Calculated properties

rutile TiO2 (P42/mnm), W on Ti's site, charge +1, spin 1/2, about D2h symmetry, nucleus: Ti with 6 O at 1.94 to 2.00 Å, 3.6 Å from the atom with the most spin, mean of 4 alike by HSE06 (remark: hardly checked against measurements for such a metal) → principal ⁴⁷Ti hyperfine value (smallest in size) -3.43 MHz, principal ⁴⁷Ti hyperfine value (middle in size) -3.54 MHz, principal ⁴⁷Ti hyperfine value (largest in size) -5.19 MHz, core-polarization part of the isotropic ⁴⁷Ti hyperfine coupling 1.16 MHz
Si, interstitial titanium, charge +2, spin 1, about C3v symmetry, nucleus: Ti with 10 Si at 2.48 to 2.81 Å, part of the defect and with the most spin by HSE06 (remark: transition-metal guests' couplings missed their lab check; much of the isotropic part may be the PAW potential's error; the orbital term is left out, and may be large) → principal ⁴⁷Ti hyperfine value (smallest in size) 14.8 MHz, principal ⁴⁷Ti hyperfine value (middle in size) 14.8 MHz, principal ⁴⁷Ti hyperfine value (largest in size) 22.9 MHz, core-polarization part of the isotropic ⁴⁷Ti hyperfine coupling 33.4 MHz
GaN, interstitial titanium, charge +3, spin 1/2, about Cs symmetry, nucleus: Ti with 6 N at 1.83 to 2.68 Å and 5 Ga at 2.46 to 2.58 Å, part of the defect and with the most spin by HSE06 (remark: transition-metal guests' couplings missed their lab check; much of the isotropic part may be the PAW potential's error; the orbital term is left out, and may be large) → principal ⁴⁷Ti hyperfine value (smallest in size) 23.4 MHz, principal ⁴⁷Ti hyperfine value (middle in size) 27.2 MHz, principal ⁴⁷Ti hyperfine value (largest in size) 69.5 MHz, core-polarization part of the isotropic ⁴⁷Ti hyperfine coupling 52.2 MHz